First-principles data

antipolar orthorhombic (Pbca) ZrO2 with La on 6.25% of the cation sites and compensating vacancies on 1.56% of the O sites, clamped to the polar phase's (111) plane at +1% biaxial strain, in its own lowest orientation, one quasi-random Zr30La2O63 cell
functional: r2SCAN+rVV10
average Bader charge of La: 2.14 e
average Bader charge of Zr: 2.69 e
average Bader charge of O: -1.35 e

monoclinic (P21/c) ZrO2 with La on 6.25% of the cation sites and Cl on 3.12% of the anion sites, stress-free, one quasi-random Zr30La2O62Cl2 cell
functional: r2SCAN+rVV10
average Bader charge of La: 2.15 e
average Bader charge of Zr: 2.67 e
average Bader charge of O: -1.34 e
average Bader charge of Cl: -0.71 e

La,H-codoped monoclinic Hf₀.₅Zr₀.₅O₂ (P21/c) with La on 3.12% of cation sites and H on 1.56% of anion sites, 0 GPa, Zr₁₆Hf₁₅LaO₆₃H quasirandom supercell, single configuration
functional: r2SCAN+rVV10
average Bader charge of La: 2.12 e
average Bader charge of Hf: 2.72 e
average Bader charge of Zr: 2.68 e
average Bader charge of O: -1.35 e
average Bader charge of H: -0.62 e

polar orthorhombic (Pca21) Hf₀.₅Zr₀.₅O₂ with La on 6.25% of the cation sites and Ta on 6.25% of the cation sites, in-plane cell vectors of the polar phase's (001) plane scaled by -2% biaxial strain, own orientation of lowest energy, one special quasi-random Hf₁₄Zr₁₄La₂Ta₂O₆₄ cell
functional: r2SCAN+rVV10
average Bader charge of La: 2.15 e
average Bader charge of Hf: 2.73 e
average Bader charge of Zr: 2.69 e
average Bader charge of Ta: 3.03 e
average Bader charge of O: -1.35 e